Simulation summary

Ti2Ni2Ga in P4/mbm, neutral Ti-on-Ga antisite, supercell of 30 atoms / rMS-RPBEl / D(E) averaged from about 0.4 eV below to about 0.4 eV above E_F 0.743 states/eV per atom
antipolar orthorhombic HfO2, (010) surface, 15.0 Å thick / HSE06 / calculated VBM–CBM gap 5.39 eV [measured: bulk HfO2 (phase not stated): band gap = 5.8 eV (approximate value)]
SrCa3Si2 in Pmc21 / N12 / atomic volume 26.8 A^3/atom
Ti4GeC2Bi in P-6m2, (11-20) surface, 4.7 Å thick / r2SCAN+SOC / work function φ 3.76 eV
Sr2Ir2GaGe in P4mm / BEEF-vdW / D(E) averaged from about 0.4 eV below to about 0.4 eV above E_F 0.502 states/eV per atom
MgCd4Se2Te3 in Cm, neutral Cd vacancy (next to 4 Te), 30-atom cell / HSE12s (remark: doubtful: the moment doesn't fit the electron count, so bands are partly filled on this k-mesh) / calculated max. energy gap near E_F 0.921 eV / calculated gap between the highest occupied and lowest unoccupied levels 0.000 eV / total magnetization of the cell 1 μ_B / maximum local spin moment 0.152 μ_B
VPt5Ni6 in Immm / r2SCAN / D(E) averaged from about 0.4 eV below to about 0.4 eV above E_F 1.277 states/eV per atom / Hill shear modulus 90.48 GPa / isotropic Young's modulus in the Voigt–Reuss–Hill (VRH) scheme 242.1 GPa / Poisson's ratio ν_H in the Hill approximation 0.338 / longitudinal wave speed c_L in a polycrystal 4.958 km/s / transverse wave speed c_T in a polycrystalline solid 2.455 km/s
In3Al3P5Sb in Pm, Sn substituting for Al (site 3 of 3), 1 in 6 / HSE06 / calculated gap between the highest occupied and lowest unoccupied levels 0.000 eV